Calculations on NiAl(110) in contact with spinel-type MgAl₂O₄(001) with r²SCAN+rVV10 (remark: this method failed a lab check: a work of adhesion's change between two substrates) yield a work of separation of 0.59 J/m², a work of adhesion (capped at twice the metal surface energy) of 0.59 J/m² and a contact angle θ of 135 deg.
With r²SCAN+rVV10, we obtain for I4/mmm WSi2(001) on Pm-3m ThRh3(100) a work of separation of 5.50 J/m², a closest atomic contact across the interface of 2.23 Å and a work function difference (WSi₂ minus ThRh₃) of -0.29 eV.